oxygen vacancy in low-density amorphous InGaZnO₄ (5.53 g/cm³), number of atoms: 168, sample index: 8 / DD-PBE0 + transition-state theory with r2SCAN prefactors (remark: a learned potential made the glass; not checked against measurements) / log10 of the defect's diffusivity in cm²/s (charge +2, at 100 °C) -19.2 / log10 of the defect's diffusivity in cm²/s (charge +2, at 200 °C) -15.7 / log10 of the defect's diffusivity in cm²/s (charge +2, at 300 °C) -13.4 / log10 of the defect's diffusivity in cm²/s (charge +2, at 400 °C) -11.8